Calculations on triclinic Co<sub>2</sub>GeAs<sub>5</sub> (P1) (no spin) with r²SCAN yield a mean atomic volume of 17.3 A^3/atom.
With r²SCAN, we obtain for orthorhombic lanthanum vanadate (Cmce) a density of 4.66 g/cm^3, an energy relative to the most stable decomposition products of 12 meV atom⁻¹ and a cohesive energy (E<sub>coh</sub>) of 6.59 eV/atom.
With r²SCAN+U+rVV10, we obtain for the (211) surface of CuAl2O4 (I41/amd) (remark: may be polar) a specific surface energy of 1.97 J/m2.
Calculations on tetragonal LiBiNi<sub>30</sub>O<sub>32</sub> (P4/mmm) with r²SCAN+U yield an E<sub>form</sub> of -1.22 eV/atom.
With r²SCAN, we obtain for AlSi29C29N (P31m) a density of 3.22 g/cm^3, an energy relative to the most stable decomposition products of 29 meV atom⁻¹ and a cohesive energy (E<sub>coh</sub>) of 6.39 eV/atom.
Calculations on the (0001) face of trigonal Nb<sub>4</sub>V<sub>6</sub>Pt<sub>5</sub>B<sub>18</sub> (P-3m1) with r²SCAN yield a specific surface energy of 1.63 J/m2.
With r²SCAN, we obtain for Na2CdSiO4 (Pc) a mean atomic volume of 13.7 A^3/atom.
Calculations on orthorhombic LiTl<sub>11</sub>Pa<sub>4</sub>F<sub>32</sub> (Imm2) with PBE0 yield a density of 6.57 g/cm^3 and an energy relative to the most stable decomposition products of 14 meV atom⁻¹.
With r²SCAN, we obtain for orthorhombic SrIrO<sub>4</sub> (Pbcn) a mean atomic volume of 15.1 A^3/atom.
Calculations on the (131) surface of La5NSe4 (C2/m) with r²SCAN yield an E<sub>vac</sub> − E<sub>F</sub> of 2.22 eV.
Calculations on hexagonal VCrP (P-62m) with GGA-PBEsol yield a magnetic moment per atom of 0.00 μ_B/atom.
With r²SCAN, we obtain for tetragonal MnIn<sub>4</sub>As<sub>5</sub> (I-4) a density of 5.38 g/cm^3, an energy relative to the most stable decomposition products of 79 meV atom⁻¹, a cohesive energy (E<sub>coh</sub>) of 3.03 eV/atom and a density of states at the Fermi energy of 0.24 per eV per atom.